First-principles data

With r2SCAN meta-GGA, we obtain for substitutional Fe on the Zn site at the (10-10) IDB* in ZnO (space group P6_3mc) (in the q = +1 charge state) a magnetic moment of Fe (on the site nearest the fault plane) of 4.02 μB and a magnetic moment of Fe (far from the fault) of 4.02 μB.